According to HSE06-D3(BJ)//r²SCAN+rVV10, the reaction NH2* + butanal → N=C4H8* + H2O on AlN(0001) with 75% of the surface Al atoms bearing NH2 and 25% bearing NH3 (in-plane cell area 1.00 nm²) (remark: not checked against measurements; other bonds change too; the polar slab has an unscreened field) has a reaction energy (from the separated reactants to the adsorbed products) of -0.13 eV, a reaction energy (from the separated reactants to the separated products) of 0.14 eV and a desorption energy of the gaseous product of 0.27 eV. At the rev-vdW-DF2 level, the bond scission of adsorbed SiH3F that gives SiH2F* and H* on tungsten (110) (remark: not checked against measurements) shows a reaction energy (each species adsorbed separately) of -0.34 eV. At the scalar-relativistic LDA level, the isolated neutral Cl–Ar diatomic system (lowest-energy state found, zero impact parameter, as a function of c.m. collision energy) (remark: not checked against measurements) shows a distance of closest approach (at 1 eV) of 2.049 Å, a distance of closest approach (at 3 eV) of 1.836 Å, a distance of closest approach (at 10 eV) of 1.538 Å, a distance of closest approach (at 30 eV) of 1.235 Å, a distance of closest approach (at 100 eV) of 0.959 Å and a distance of closest approach (at 300 eV) of 0.697 Å. At the optB88-vdW//rev-vdW-DF2 level, the surface step AlI* + H* → Al* + HI* on a NiAl(110) surface terminated by both Al and Ni (remark: the same calculation in rev-vdW-DF2 missed its lab check; only an estimate, as no saddle converged) shows an activation barrier from the separately adsorbed reactants of 2.15 eV. According to transition-state theory on r²SCAN+rVV10, the reaction Ru(tmm)(CO)3 → Ru(tmm)(CO)2* + CO (Ru(tmm)(CO)3 = tricarbonyl(trimethylenemethane)ruthenium) on α-cristobalite SiO2(101) with 4.9 Cl per nm² (1.63 nm² cell, gas at 10 Pa) (remark: this method missed its lab check on sticking probabilities) has a log10 of the net rate per site in s⁻¹, ignoring competing reactions (150 °C) of -16.4, a log10 of the net rate per site in s⁻¹, ignoring competing reactions (250 °C) of -13.1, a log10 of the net rate per site in s⁻¹, ignoring competing reactions (350 °C) of -10.8 and a log10 of the net rate per site in s⁻¹, ignoring competing reactions (450 °C) of -9.1. According to r²SCAN+rVV10, the etch step (*Ge)2(*GeH)GeF + HCl(g) → (*Ge)2GeClF + *GeH2 (HCl breaking the Ge-Ge dimer bond) on Ge(100)-(2×1), with one H on each dimer atom (1.28 nm² cell) has a Ge-Cl distance at the transition state (a bond that the reaction forms) of 2.73 Å, a Ge-H distance at the transition state (a bond that the reaction forms) of 2.10 Å, a Cl-H distance at the transition state (a bond that the reaction breaks) of 1.39 Å, a Ge-Ge distance at the transition state (a bond that the reaction breaks) of 3.13 Å and a lower bound on the transition state's imaginary frequency of 231 cm-1. At the PBE0-D3(BJ)//ωB97X-D3(BJ) level, gaseous Ti(C5Me5)⁻ (triplet, anion of: (pentamethylcyclopentadienyl)titanium) (remark: a ground state's spin is unsure) shows an electronic energy of the quintet relative to the triplet of 0.09 eV. According to DFT-HSE06, nitrogen vacancy near the Si3N4/Si(111) interface (z = 5.1 Å into a-Si3N4 (z = 0 at interface 2), bonding neighbors: 3 Si) (remark: one site in one model; this method missed its lab check) has an isotropic Si-29 hyperfine coupling of the atom with the most spin (charge state 0) of -683.7 MHz. According to scalar-relativistic PBE0, the isolated neutral Si–Hf diatomic system (state: lowest found, energy reference: free atoms) (remark: not checked against measurements; lacks spin-orbit coupling, which matters here) has an interaction energy (0.9 Å apart) of 183.5 eV, an interaction energy (1 Å apart) of 117.5 eV, an interaction energy (1.1 Å apart) of 75.16 eV, an interaction energy (1.2 Å apart) of 47.91 eV, an interaction energy (1.3 Å apart) of 30.65 eV and an interaction energy (1.4 Å apart) of 19.43 eV. At the ωB97M(2)//PBE0-D3(BJ) level, the gas-phase reaction Rh(CH2CHCH2)3 → Rh(CH2CHCH2) + CH2CHCH2CH2CHCH2 (remark: not checked against measurements) shows a reaction enthalpy at 298 K of 251.9 kJ/mol. According to PBEsol (partly with r²SCAN force constants) + T-matrix and Boltzmann transport, gallium at the magnesium position (GaMg) in MgO (Fm-3m, cubic) (charge state +1, free-carrier scattering neglected, defect concentration 1 × 10²⁰ cm⁻³) (remark: the same calculation in r2SCAN missed its lab check on dopants that give free carriers; the defect's scattering is probably a little low) has a reduction of the lattice thermal conductivity at 300 K of 19 % and an added thermal resistivity at 300 K of 4.2 m K/kW. According to r²SCAN+rVV10//rev-vdW-DF2, the NO adlayer on the N-terminated ε-TaN(10-11) surface (slab cell with a surface area of 1.12 nm²) (remark: not checked against measurements; the surface itself rearranges; at best metastable in rev-vdW-DF2; may be too high, as it was run without spin) has a mean adsorption energy per adsorbate (negative if bound) (6.3 per nm²) of -3.15 eV. According to ωB97X-D3(BJ), gaseous GaH(OH) (name: hydrido(hydroxo)gallium) has a Ga-H distance (center to ligand) of 1.594 Å, a Ga-O distance of 1.799 Å and a H-Ga-O angle of 114 degrees. According to DFT (LDA), antipolar orthorhombic (Pbca) ZrO2 with Sc on 6.25% of the cation sites and compensating vacancies on 1.56% of the O sites (clamped to the polar phase's (111) plane at +3% biaxial strain, in its own lowest orientation, one quasi-random Zr30Sc2O63 cell) (remark: not checked against measurements; the polar phase is strongly distorted) has an energy relative to the polar Pca21 film of 4.0 meV per formula unit. According to rev-vdW-DF2, the reaction Ru(C2H5)Cp(CO)2* + O* → Ru(C2H5)Cp(CO)* + CO2* on Ru(0001) precovered with 7.5 O per nm² (slab cell with a surface area of 1.59 nm²) (remark: this method missed its lab check on clean surfaces' barriers; an adsorbed state may be short-lived; the barrier may be too low, as DFT didn't follow the whole path) has an activation barrier from the separately adsorbed reactants of 1.61 eV. According to HSE06 ΔSCF on r²SCAN+rVV10 geometries, a surface Al atom (bonded to 3 O, and to O of the adsorbate; 0.4 Å above the adsorbate-free surface's top heavy atom) beside reacted hexafluoroacetylacetone (enol) (split into C5HF6O2 (on Al) and H (on O)) on bare α-Al2O3(0001) (coverage 0.73 per nm²) (remark: its lab check passed, but had no case like this; other products may be lower) has a core-level Al 2p3/2 binding-energy shift (relative to the substrate's own line) of 0.81 eV. At the HSE06 on r²SCAN geometries level, an O atom (bonded to 3 Ga at 1.86 to 1.93 Å) in amorphous InGaZnO4 quenched at 3 K/ps (pristine, quenched model 2) (remark: such values missed their lab check; a learned potential made the glass) shows a quadrupole coupling C_Q of ¹⁷O of 6.57 MHz. At the rev-vdW-DF2 level, a 5-layer stack of InSe in AbbA BccB CaaC AbbA BccB stacking (stacking notation starts at the bottom, capitals mark anions) (remark: not checked against measurements) shows a valence band maximum relative to the vacuum above of -5.596 eV and a conduction band minimum relative to the vacuum above of -5.076 eV. At the RPBE//rev-vdW-DF2 level, NbBr5* + SiCl3* → NbBr4* + SiBrCl3* on NbSi2(10-12) (Si termination) (remark: further bonds break past the saddle) shows an activation barrier from the separately adsorbed reactants of 1.27 eV. According to ωB97M-V//PBE0-D3(BJ), the gas-phase reaction VO(OiPr)3 + HF → VOF(OiPr)2 + iPrOH (remark: not checked against measurements; the barrier from the reactants' complex may be much higher) has an activation enthalpy at 298 K (one step, from separated reactants) of 16.0 kJ/mol, a Gibbs energy of activation at 298 K and 1 bar (one step, from separated reactants) of 56 kJ/mol, a Gibbs energy of activation at 500 K and 1 bar (one step, from separated reactants) of 84 kJ/mol and a Gibbs energy of activation at 700 K and 1 bar (one step, from separated reactants) of 112 kJ/mol. According to RPBE//rev-vdW-DF2, atomic I adsorbed on Al-terminated θ-CuAl2(001) precovered with 13.7 O per nm² (slab cell with a surface area of 1.46 nm²) (remark: the same calculation in rev-vdW-DF2 missed its lab check on clean surfaces; the surface itself rearranges; the layer rearranges into a lower form than its reference; the layer has a lower arrangement that the search missed; may include a further rebuilding of the surface) has an adsorption energy (negative if bound) of -2.93 eV and a change in adsorption energy from the clean surface (positive if weaker) of -0.54 eV. At the RPBE//rev-vdW-DF2 level, the reaction cyclo[CH(O)CH2CHCHCHCHCH2CH]* → cyclo[C(O)CH2CHCHCHCHCH2CH]* + H* on Cu(111) shows an activation barrier from the adsorbed reactant of 0.72 eV. At the RPBE//rev-vdW-DF2 level, SiH3OCH(CH2N(CH3)2)(CH3) on a (111)-oriented Ni surface (remark: the same calculation in rev-vdW-DF2 missed its lab check) shows an adsorption energy (negative if bound) of 0.28 eV and a formation energy (against CH4(g), NH3(g), H2O(g), SiH4(g) and H2(g)) of 5.54 eV. At the LAK with a full core hole on r²SCAN geometries level, an O atom (neighbours Ga at 1.90 Å (which has 4 O), In at 2.11 Å (5 O), In at 2.25 Å (6 O), In at 2.33 Å (6 O)) in amorphous In-Ga mixed oxide with a molar In-to-Ga ratio of 3:1 (melt-quench model no. 3, without defects, 1 eV smearing, energy calibration from the experimental ZnO peak position) (remark: not checked against measurements; a learned potential made the glass) shows a peak cross-section of the O K-edge absorption (the only peak) of 1.39 Mb.